First-principles data

Formula  Symmetry  Theory  Remark  Magnetic moment per atom [Bohr magnetons per atom]
Hf₃₀AuC₁₅PBr₂₉  #8  r2SCAN  -  0.00
HfCe₂O₅  #15  r2SCAN  the magnetic order is undecided  0.25
Lu2Si2O7  C2/m  r2SCAN  -  0.00
Zr₄Ag₇O₁₂  #157  r2SCAN  -  0.00
MgRh2S4  Fd-3m  r²SCAN+rVV10  -  0.00
PtTi5O12  P2/c  r²SCAN+U  -  0.00
Y₅Ge₃  #193  r2SCAN  -  0.00
K4Sc14Se21  C2/m  r2SCAN  -  0.00
SbSiTe₃  #148  r²SCAN+rVV10  -  0.00
NaMgMoO4(OH)  Pnma  HSE06  -  0.00
SnIn₄Se₂S₆  #8  r²SCAN+rVV10  -  0.00
Sr10O(AsO4)6  P-6  HSE06  -  0.00